Simulation summary

When CaIrZnAl [C2/m] is calculated with r2SCAN, the principal EFG component Vzz at the Ir site is -4.76 ×10²¹ V/m² and the Ir-site field-gradient asymmetry parameter is 0.03.

When CaPb3 on AlGaAs2(110) is calculated with r2SCAN with HSE06 band edges (remark: this method failed its lab check), the ΦBp is 0.71 eV.

We ran r2SCAN with hybrid band edges on GaN covered by a-Sr0.6Ca0.4O (remark: a learned potential made the glass; this method missed its lab check) and found that its valence band offset (barrier for holes) is -0.001 eV.

When TlMnAs3S6 [P31c] is calculated with r2SCAN, the root-mean-square displacement of Tl along one axis at 298 K is 0.193 angstrom, the root-mean-square displacement of Mn along one axis at 298 K is 0.136 angstrom, the root-mean-square displacement of As along one axis at 298 K is 0.140 angstrom and the root-mean-square displacement of S along one axis at 298 K is 0.146 angstrom.

When Ca2CrMoO6 [P21/c] is calculated with r2SCAN+U, the electron effective mass in a direction tilted 4 degrees from the perpendicular to the ab plane is 0.78 m₀, the electron effective mass along b is 2.9 m₀ and the electron effective mass at 4° from the a axis is 3.0 m₀.

We ran HSE06 + spin-orbit coupling on electrons in Ba2CaPd3O6 [Fmmm] and found that its Seebeck coefficient at 900 K and a carrier concentration of 1e+18 cm⁻³ is -812 μV/K, its Seebeck coefficient at 900 K and a carrier concentration of 1e+19 cm⁻³ is -614 μV/K, its Seebeck coefficient at 900 K and a carrier concentration of 1e+20 cm⁻³ is -415 μV/K and its Seebeck coefficient at 900 K and a carrier concentration of 1e+21 cm⁻³ is -215 μV/K.

When BaCrOsO6 [P312] is calculated with r2SCAN shifted to the HSE06 gap, the absorption coefficient at 589 nm from direct transitions is 38 per μm.

When Be2(BO3)F [R-3c] (at 300 K) is calculated with r2SCAN, the phonon thermal conductivity (κph) is 13 W/(m·K), the κL (isotopically pure) is 13 W/(m·K), the lattice thermal conductivity of a polycrystal with 100 nm grains is 12 W/(m·K), the phonon thermal diffusivity is 6.1 mm²/s and the anharmonic phonon linewidth as a percentage of phonon frequency (weighted by heat capacity) is 1.5.

We ran r2SCAN+rVV10 shifted to the HSE06 gap on C28H30N4O2S2 [P-1] and found that its absorption coefficient at 589 nm from direct transitions is 7.5 per μm.

When Nb on W's site in SrWO4 [P4/nbm] (in the growth that favours it most) is calculated with r2SCAN with HSE06 band edges, the formation energy at the VBM for charge state 0 is 1.89 eV and the formation energy at the VBM for charge state -1 is 3.37 eV.

We ran GW (G₀W₀@r2SCAN) on CuMg2GaS4 [I-42m] and found that its calculated energy gap is 3.21 eV.

We ran r2SCAN+rVV10 on the 197Au Mössbauer effect in BaAu2F12 [P-4m2] and found that its Au quadrupole splitting is -0.56 mm/s, its principal EFG component Vzz at the Au site is -5.20 ×10²¹ V/m² and its Au-site field-gradient asymmetry parameter is 0.29.

We ran r2SCAN+rVV10 on La6AuTe5 [C2/m] and found that its principal EFG component Vzz at the Au site is -7.86 ×10²¹ V/m², its Au-site field-gradient asymmetry parameter is 0.07, its magnitude of CQ(Au) is 104 MHz and its highest Au NQR frequency is 52.0 MHz.

When zircon (ZrSiO4) is calculated with r2SCAN, the h⁺ polaron eff. mass is 8.0 m₀.

We ran r2SCAN on the 197Au Mössbauer spectrum of Zr2CuAu [P4mm] and found that its Au quadrupole splitting is -1.41 mm/s, its principal EFG component Vzz at the Au site is -13.3 ×10²¹ V/m² and its Au-site field-gradient asymmetry parameter is 0.00.

When CB electrons in MgTe (magnesium telluride) [R3m] is calculated with HSE06 + spin-orbit coupling, the Seebeck coefficient at room temperature and a carrier concentration of 1e+20 cm⁻³ is -41 μV/K.